crystal	system	method	remark	oxygen K-edge photoabsorption cross section at peak 1 of 3 [Mb]	σ_peak (O K-edge, 2nd of 3 peaks) [Mb]	O K-edge absorption cross section at the 3rd of 3 peaks [Mb]
amorphous InGaZnO4 with a low mass density of 4.75 g cm⁻³	O atom (neighbours In at 2.11 Å (which has 5 O), In at 2.14 Å (5 O), In at 2.26 Å (5 O)), defect-free, melt-quenched sample 1, broadened by 1 eV, energy scale aligned to the experimental peak of ZnO	r2SCAN with a full core hole	not checked against measurements; a learned potential made the glass	1.12	0.67	0.69